First-principles data

Lu4Na2Si7CP2N16 (Cm) | r2SCAN meta-GGA | magnetic moment 0.00 μB/atom
Co4Ga (P-1) | r2SCAN meta-GGA | formation energy -0.02 eV/atom
Pb3Zr2TiO12 (P2/c) | HSE06 hybrid DFT | calculated band gap 3.28 eV
Fe2Pd5Pt2 intermetallic (C2/m) | r2SCAN meta-GGA | formation energy -0.15 eV/atom
AlBeHgCuTe4 (I-4) | r2SCAN meta-GGA | formation energy -0.36 eV/atom
Ge4Se7F2 (C2) | HSE06 hybrid DFT | calculated least direct gap 2.33 eV
lithium zirconium nitride LiZr2N3 (P-3m1) | r2SCAN meta-GGA | magnetic moment 0.00 μB/atom
Bi3Ge5BPoO18 (P1) | r2SCANh | calculated band gap 4.35 eV
strontium yttrium iron oxide Sr2YFe3O8 (P4/mmm) | r2SCAN+U | density 5.31 g/cm³ | energy above competing phases -6 meV/atom
Nb2VO3 (P4/mmm), (001) surface | RPBE | adsorption energy of N by RPBE -2.00 eV
niobium bismuth oxide Nb2Bi2O (I4/mmm) | r2SCAN+rVV10 | shear modulus 37 GPa | Young's modulus 92 GPa
NdRuSiH (P4/nmm), (001) surface | RPBE | adsorption energy of H by RPBE -0.15 eV
barium mercury selenide BaHgSe2 (Cmc21) | r2SCAN+rVV10 | shear modulus 16 GPa | Young's modulus 42 GPa
barium tungsten boride BaW4B4 (I-42m) | r2SCAN meta-GGA | volume 17.4 Å³/atom
Y8C3N12 (P-31m) | HSE06 hybrid DFT | volume 14.9 Å³/atom
hafnium tantalum carbide HfTa2C3 (Pmmn) | r2SCAN meta-GGA | magnetic moment 0.00 μB/atom
LaCuOI2 (P21/m), (001) surface, another cut | r2SCAN meta-GGA | surface energy 0.36 J/m2
VMn4Co14 intermetallic (P-1) | r2SCAN meta-GGA | bulk modulus 183 GPa
HfAl2SiSe4 (P-3m1) | HSE06 hybrid DFT | volume 27.2 Å³/atom
SrNiIn4 intermetallic (Cmcm), (130) face, NM calculation | r2SCAN meta-GGA | surface energy 0.80 J/m2
ScZr3Fe2Al6 intermetallic (R3m), (11-20) face | r2SCAN meta-GGA | surface energy 1.86 J/m2
PrCoSn2 intermetallic (P21/m), (101) face | r2SCAN meta-GGA | work function 3.42 eV
In3Zn7Mg2Li3Se2S13 (P1) | r2SCAN meta-GGA | calculated band gap 2.39 eV
sodium scandium zirconium nitride NaScZr2N4 (R-3m) | DFT (PBEsol) | density 5.16 g/cm³ | energy above competing phases 1 meV/atom
manganese scandium nitride Mn4ScN5 (C2/m), neutral N vacancy defect, N-rich | r2SCAN meta-GGA | formation energy 0.60 eV
scandium gallium oxide Sc2Ga4O9 (P-3c1) | r2SCAN meta-GGA | density 5.36 g/cm³ | cohesive energy 5.64 eV/atom
lead hafnium sulfide PbHfS3 (Pnma) | r2SCAN meta-GGA | formation energy -1.36 eV/atom
Sr3GeO5 (P4/ncc) | HSE06 hybrid DFT | calculated band gap 4.66 eV
copper nickel manganese oxide Cu2NiMn3O8 (C2/m) | r2SCAN+U | calculated band gap 0.22 eV
Sc2Hf3N6 (C2/m) | HSE06 hybrid DFT | calculated band gap 1.41 eV
copper tungsten oxide Cu2WO4 (C2/c) | r2SCAN+U+rVV10 | formation energy -1.45 eV/atom
lanthanum rhodium telluride La3RhTe3 (I4132) | r2SCAN+rVV10 | formation energy -1.34 eV/atom